DFT results

## clean TiN(100) surface, surface Ti atom (bonded to 5 N, and to B of the adsorbate; 0.1 Å below the adsorbate-free surface's top heavy atom) beside the adsorbed product of the step BCl3 → BCl2* + Cl*, adsorbed at an areal density of 0.86/nm²
r²SCAN+rVV10 results
remark: the product may have lower forms
shortest bond length Ti-N: 2.04 Å
longest bond length Ti-N: 2.22 Å
bond length Ti-B (to the adsorbate): 2.28 Å